First-principles data

| Crystal | Space group | Functional | Remark | Result |
|---|---|---|---|---|
| Cd2BiSbO6 | #148 | r2SCAN+D3(BJ) | without LO-TO splitting | highest Γ-point phonon frequency 665 cm⁻¹ |
| Mg2CdZnO4 | #115 | PBEsol | - | volume 12.8 Å³ per atom |